{"compound": "atomic Ru adsorbed on Ru(0001) precovered with 9.8 CO per nm²", "system": "cell cross-section 1.02 nm^2", "method": "rev-vdW-DF2", "net adsorbate charge (Bader partitioning of the electron density) [e]": 0.79, "ΔΦ (after minus before adsorption) [eV]": -0.46, "harmonic ν_max of the adsorbate [cm⁻¹]": 231}